{"compound": "amorphous In-Ga oxide (In:Ga = 3:1)", "system": "O atom (bonded to 3 In; 2.91 Å from the defect) at interstitial H (charge -1; as H on metal; nearest metals In at 1.9 Å, In at 2.0 Å, Ga at 2.7 Å, In at 3.2 Å and In at 3.2 Å)", "method": "HSE06 on r2SCAN geometries", "remark": "such values missed their lab check; a learned potential made the glass; usually not the lowest form at this charge; includes a lasting rearrangement of the glass", "electric quadrupole coupling constant C_Q of the O-17 nucleus [MHz]": 4.82}
{"compound": "amorphous indium-gallium oxide (2:1 In:Ga)", "system": "O atom (bonded to 3 In and 1 Ga at 1.85 to 2.28 Å), no defects, quench #6", "method": "LAK on r2SCAN geometries", "remark": "such values missed their lab check; a learned potential made the glass", "electric quadrupole coupling constant C_Q of the O-17 nucleus [MHz]": -3.00}
{"compound": "amorphous In-Ga-Zn oxide (In:Ga:Zn = 3:2:1)", "system": "O atom (bonded to 1 In, 1 Ga and 1 Zn; 2.95 Å from the defect) at an O vacancy holding one H (charge +1; as H on metal; the missing O was bonded to 2 In and 2 Ga; nearest metals Ga at 1.8 Å, Ga at 2.1 Å, In at 2.5 Å, In at 2.6 Å and In at 3.6 Å)", "method": "HSE06 on r2SCAN geometries", "remark": "such values missed their lab check; a learned potential made the glass", "electric quadrupole coupling constant C_Q of the O-17 nucleus [MHz]": 4.79}
{"compound": "amorphous In-Ga-Zn oxide (In:Ga:Zn = 2:3:1)", "system": "O atom (bonded to 1 In and 2 Ga; 2.03 Å from the defect) at interstitial H (charge -1; as a hydroxyl; nearest metals In at 2.6 Å, Ga at 2.8 Å, In at 2.9 Å, Ga at 3.0 Å and In at 3.1 Å)", "method": "DFT-r2SCAN", "remark": "such values missed their lab check; a learned potential made the glass; metals trap two of the electrons, and in HSE06 such forms are almost never as stable as charge +1; includes a lasting rearrangement of the glass", "electric quadrupole coupling constant C_Q of the O-17 nucleus [MHz]": 4.50, "asymmetry ηQ of the quadrupole coupling tensor": 0.45}
{"compound": "a-In–Ga–Zn–O with cation ratio In:Ga:Zn = 10:1:1", "system": "O atom (bonded to 3 In and 1 Ga; 2.80 Å from the defect) at an O vacancy with one H 3.3 Å away (charge -1; as H on metal; the missing O was bonded to 2 Ga and 1 Zn; the metals nearest to the vacant site are Ga at 1.6 Å, In at 2.0 Å, Ga at 2.2 Å, Zn at 3.3 Å and In at 3.7 Å)", "method": "DFT-r2SCAN", "remark": "such values missed their lab check; a learned potential made the glass; it may ionize in a larger cell; metals trap two of the electrons, and in HSE06 such forms are almost never as stable as charge +1; includes a lasting rearrangement of the glass", "electric quadrupole coupling constant C_Q of the O-17 nucleus [MHz]": -2.92, "asymmetry ηQ of the quadrupole coupling tensor": 0.19}
{"compound": "amorphous gallium-zinc oxide (1:1 Ga:Zn)", "system": "O atom (bonded to 1 Ga and 2 Zn; 2.83 Å from the defect) at an O vacancy (charge 0; the missing O was bonded to 1 Ga and 3 Zn; nearest metals Zn at 1.6 Å, Zn at 1.6 Å, Zn at 1.9 Å, Ga at 2.2 Å and Ga at 3.2 Å)", "method": "DFT-r2SCAN", "remark": "such values missed their lab check; a learned potential made the glass", "electric quadrupole coupling constant C_Q of the O-17 nucleus [MHz]": 3.84, "asymmetry ηQ of the quadrupole coupling tensor": 0.40}
{"compound": "a-In–Ga–Zn–O with cation ratio In:Ga:Zn = 3:1:1", "system": "O atom (bonded to 3 In and 1 Ga at 2.05 to 2.32 Å), no defects, quench #5", "method": "LAK on r2SCAN geometries", "remark": "such values missed their lab check; a learned potential made the glass; the sign means little, as η is near 1", "electric quadrupole coupling constant C_Q of the O-17 nucleus [MHz]": 2.56}
{"compound": "amorphous gallium-zinc oxide (2:1 Ga:Zn)", "system": "O atom (bonded to 1 Ga and 2 Zn at 1.86 to 2.00 Å), no defects, quench #7", "method": "r2SCAN with semicore states", "remark": "such values missed their lab check; a learned potential made the glass", "electric quadrupole coupling constant C_Q of the O-17 nucleus [MHz]": -3.41}